Calculated properties

Q: What does r²SCAN ΔSCF on r²SCAN+rVV10 geometries give for a surface Ta atom (bonded to 5 N, and to Br of the adsorbate; 0.5 Å below the adsorbate-free surface's top heavy atom) beside reacted HBr (split into Br (on Ta) and H (on Ta)) on clean (100) facet of the cubic polymorph of TaN (distorted structure) (adsorbed at an areal density of 0.65/nm²) (remark: its lab check passed, but had no case like this; the thin slab distorts; the surface is metastable, as it has a lower form; the slab is probably too thin, so it may be 0.4 eV off; its calibration, in a metal, may not carry over; other products may be lower)?
A: The binding energy of the Ta 4f7/2 photoemission line (zero at the Fermi level, calibrated using one measured line) is 23.99 eV.

Q: What does PBEsol ΔSCF on r²SCAN+rVV10 geometries give for a Ta atom (in Cl4Ta; bonded to 4 Cl, and to Si of the surface) of reacted TaCl5 (split into Cl4Ta (on Si) and Cl (on Si)) on clean Si(100)-p(2×2) with buckled dimers (adsorbed at an areal density of 0.85/nm²) (remark: its lab check passed, but had no case like this; its calibration, in a metal, may not carry over; other products may be lower; less sure, as electrons probably drifted into a level that the hole pulls down; less sure for a transition metal in a compound)?
A: The Ta 4f7/2 binding energy (referenced to the vacuum level of the adsorbate-free surface, calibrated to one measured line) is 29.66 eV.

Task: estimate the PBEsol ΔSCF on r²SCAN+rVV10 geometries result for a Ta atom (bonded to 5 Cl, and to O of the surface) of intact adsorbed TaCl5 on hydroxyl-covered monoclinic HfO₂(-111) with OH densities of 2.3 nm⁻² (terminal) and 2.3 nm⁻² (bridging) (adsorbed at an areal density of 0.76/nm²) (remark: its lab check passed, but had no case like this; its calibration, in a metal, may not carry over; a bond of the surface opens; less sure, as electrons probably drifted into a level that the hole pulls down; less sure for a transition metal in a compound).
Answer: Ta 4f7/2 binding energy (referenced to the vacuum level of the adsorbate-free surface, calibrated to one measured line) 31.29 eV

Task: estimate the HSE06 ΔSCF on r²SCAN+rVV10 geometries result for a Ta atom (bonded to 5 Cl, and to O of the surface) of intact adsorbed TaCl5 on α-quartz SiO2(0001) with 9.7 geminal silanols per nm² (coverage 0.70 per nm²) (remark: its lab check passed, but had no case like this; its calibration, in a metal, may not carry over; less sure for a transition metal in a compound).
Answer: Ta 4f7/2 binding energy (referenced to the vacuum level of the adsorbate-free surface, calibrated to one measured line) 33.09 eV

Task: estimate the PBEsol ΔSCF on r²SCAN+rVV10 geometries result for a Ta atom (in Cl4Ta; bonded to 4 Cl, and to 2 Si and 2 Ti of the surface) of reacted TaCl5 (split into Cl4Ta (on Si and Ti) and Cl (on Ti)) on bare C54-TiSi2(001) (coverage 0.64 per nm²) (remark: its lab check passed, but had no case like this; the thin slab distorts; the surface is metastable, as it has a lower form; its calibration, in a metal, may not carry over; other products may be lower; less sure for a transition metal in a compound).
Answer: binding energy of the Ta 4f7/2 photoemission line (zero at the Fermi level, calibrated using one measured line) 23.36 eV

Task: estimate the PBEsol ΔSCF on r²SCAN+rVV10 geometries result for a surface Ta atom (bonded to H and 10 Ta, and to O of the adsorbate; level with the adsorbate-free surface's top heavy atom) beside reacted MeOH (split into CH3O (on Ta) and H (on Ta)) on bare Ta(110) (coverage 0.81 per nm²) (remark: other products may be lower).
Answer: binding energy of the Ta 4f7/2 photoemission line (zero at the Fermi level, calibrated using one measured line) 22.19 eV and binding energy offset of the tantalum 4f7/2 photoemission peak from the substrate's own peak 0.63 eV

Q: What does PBEsol ΔSCF on r²SCAN+rVV10 geometries give for a surface Ta atom (bonded to 5 C; 0.2 Å below the surface's top heavy atom; one of 13 alike) of bare TaC(100) surface (remark: its lab check passed, but had no case like this; its calibration, in a metal, may not carry over)?
A: The binding energy of the Ta 4f7/2 photoemission line (zero at the Fermi level, calibrated using one measured line) is 23.31 eV.

Q: What does RPBE ΔSCF on r²SCAN+rVV10 geometries give for a Ta atom (bonded to 5 N) of intact adsorbed Ta(NMe2)5 on adsorbate-free (111) surface of CoSi₂ with Si/Co/Si as its top three atomic layers (adsorbed at an areal density of 0.91/nm²) (remark: its lab check passed, but had no case like this; its calibration, in a metal, may not carry over; at best metastable, as a reacted form is lower; less sure for a transition metal in a compound)?
A: The binding energy of the Ta 4f7/2 photoemission line (zero at the Fermi level, calibrated using one measured line) is 24.60 eV.

Task: estimate the HSE06 ΔSCF on r²SCAN+rVV10 geometries result for a Ta atom (bonded to 5 Cl, and to O of the surface) of intact adsorbed TaCl5 on amorphous Al₂O₃ with 7.2 F atoms/nm² (adsorbed at an areal density of 0.90/nm²) (remark: its lab check passed, but had no case like this; one small patch, and a learned potential made the glass; the surface is metastable, as it has a lower form; its calibration, in a metal, may not carry over; a bond of the surface opens; less sure for a transition metal in a compound).
Answer: Ta 4f7/2 binding energy (referenced to the vacuum level of the adsorbate-free surface, calibrated to one measured line) 33.34 eV

Task: estimate the HSE06 ΔSCF on r²SCAN+rVV10 geometries result for a Ta atom (bonded to 5 O) of gaseous pentaethoxotantalum (Ta(OEt)5) (free molecule) (remark: its lab check passed, but lacked some of these elements; its calibration, in a metal, may not carry over; less sure for a transition metal in a compound).
Answer: Ta 4f7/2 binding energy (referenced to the vacuum level, calibrated to one measured line) 31.23 eV

Task: estimate the RPBE ΔSCF on r²SCAN+rVV10 geometries result for a Ta atom (in C8H24N4Ta; bonded to 4 N, and to 2 Mo of the surface) of reacted Ta(NMe2)5 (split into C8H24N4Ta (on Mo) and C2H6N (on Mo)) on pristine molybdenum (110) substrate (adsorbed at an areal density of 0.89/nm²) (remark: its lab check passed, but had no case like this; its calibration, in a metal, may not carry over; other products may be lower; less sure for a transition metal in a compound).
Answer: binding energy of the Ta 4f7/2 photoemission line (zero at the Fermi level, calibrated using one measured line) 23.49 eV

Q: What does r²SCAN ΔSCF on r²SCAN+rVV10 geometries give for a Ta atom (bonded to 5 Br) of gaseous tantalum pentabromide (TaBr5) (free molecule) (remark: its lab check passed, but lacked some of these elements; its calibration, in a metal, may not carry over; less sure for a transition metal in a compound)?
A: The Ta 4f7/2 binding energy (referenced to the vacuum level, calibrated to one measured line) is 33.16 eV.